First-principles data

crystal  space group  system  theory  remark  result
alpha-quartz SiO2  -  H_i-V_O associate, charge 0, spin 1/2, about C1 symmetry, nucleus: H with 1 Si at 1.45 Å, part of the defect, 2.79 Å from the atom with the most spin  r²SCAN on HSE06 geometries  this charge is never the stable one  isotropic ¹H hyperfine coupling a 1.37 MHz; axial ¹H hyperfine coupling b (A∥ = a + 2b) 1.53 MHz; net spin on the atom (in its Voronoi cell) 0.002 electrons
4H-SiC  P63mc  B on Si's site next to interstitial H, 4H polytype, charge -1, spin 1/2, on the hexagonal site of Si, about C3v symmetry, nucleus: H with 1 C at 1.09 Å, part of the defect, 1.71 Å from the atom with the most spin  r²SCAN on HSE06 geometries  -  isotropic ¹H hyperfine coupling a -15.3 MHz; axial ¹H hyperfine coupling b (A∥ = a + 2b) 11.5 MHz; net spin on the atom (in its Voronoi cell) 0.033 electrons
c-Si  -  H_i-Pd_Si associate, charge 0, spin 1/2, about C1 symmetry, nucleus: H with 1 Pd at 1.66 Å and 1 Si at 1.70 Å, part of the defect, 2.57 Å from the atom with the most spin  DFT-HSE06  -  isotropic ¹H hyperfine coupling a -19.1 MHz; axial ¹H hyperfine coupling b (A∥ = a + 2b) -2.94 MHz; net spin on the atom (in its Voronoi cell) 0.023 electrons; net s spin on the atom (in its PAW sphere) -0.005 electrons; net p spin on the atom (in its PAW sphere) 0.001 electrons
baddeleyite-type HfO2  -  O_i-H_i associate, charge 0, spin 1/2, about C1 symmetry, nucleus: H with 1 O at 0.97 Å and 1 Hf at 2.52 Å, part of the defect, 2.28 Å from the atom with the most spin  PBEsol on HSE06 geometries  this charge is never the stable one  isotropic ¹H hyperfine coupling a -16.4 MHz; axial ¹H hyperfine coupling b (A∥ = a + 2b) 13.8 MHz; net spin on the atom (in its Voronoi cell) 0.006 electrons
wurtzite AlN  No. 186  H_i-O_N associate, charge +1, spin 1/2, about Cs symmetry, nucleus: H with 3 Al at 1.96 to 2.02 Å and 3 N at 2.08 to 2.14 Å, part of the defect and with the most spin  r²SCAN on HSE06 geometries  this charge is never the stable one  isotropic ¹H hyperfine coupling a 1113 MHz; axial ¹H hyperfine coupling b (A∥ = a + 2b) 2.77 MHz; net spin on the atom (in its Voronoi cell) 0.510 electrons
beta-Si3N4  -  H_i-C_N associate, charge -1, spin 1/2, on the N site with 3 Si at a mean 1.74 Å, about Cs symmetry, nucleus: H with 1 C at 1.11 Å, part of the defect, 4.66 Å from the atom with the most spin  DD-PBE0 on HSE06 geometries  this charge is never the stable one  isotropic ¹H hyperfine coupling a 14.9 MHz; axial ¹H hyperfine coupling b (A∥ = a + 2b) 0.85 MHz; net spin on the atom (in its Voronoi cell) 0.009 electrons
theta-Al2O3  -  H_i center, charge 0, spin 1/2, about Cs symmetry, nucleus: H with 1 O at 1.52 Å, part of the defect and with the most spin  DD-PBE0 on HSE06 geometries  this charge is never the stable one  isotropic ¹H hyperfine coupling a 968 MHz; axial ¹H hyperfine coupling b (A∥ = a + 2b) 8.08 MHz; net spin on the atom (in its Voronoi cell) 0.548 electrons
zinc blende SiGe  No. 216  H_i center, an ordered alloy, charge 0, spin 1/2, about C3v symmetry, nucleus: H with 1 Si at 1.58 Å, part of the defect, 4.33 Å from the atom with the most spin  DD-PBE0 on HSE06 geometries  this charge is never the stable one; probably depends on the cell's size; sensitive to the k-mesh; rough, as it's sensitive to the k-mesh  isotropic ¹H hyperfine coupling a 49.7 MHz; axial ¹H hyperfine coupling b (A∥ = a + 2b) 0.01 MHz
h-BN  P63/mmc  vacancy of N next to interstitial H, at the measured lattice, charge +1, spin 1/2, about Cs symmetry, nucleus: H with 1 B at 1.22 Å, part of the defect, 2.07 Å from the atom with the most spin  DD-PBE0 on HSE06 geometries  this charge is never the stable one  isotropic ¹H hyperfine coupling a 162 MHz; axial ¹H hyperfine coupling b (A∥ = a + 2b) 13.5 MHz; net spin on the atom (in its Voronoi cell) 0.128 electrons
monoclinic ZrO2  -  H_i-F_O associate, charge +1, spin 1/2, on the O site with 3 Zr at a mean 2.09 Å, about C1 symmetry, nucleus: H with 1 O at 0.97 Å and 1 Zr at 2.48 Å, part of the defect, 2.58 Å from the atom with the most spin  DD-PBE0 on HSE06 geometries  this charge is never the stable one  isotropic ¹H hyperfine coupling a 25.8 MHz; axial ¹H hyperfine coupling b (A∥ = a + 2b) 2.26 MHz; net spin on the atom (in its Voronoi cell) 0.014 electrons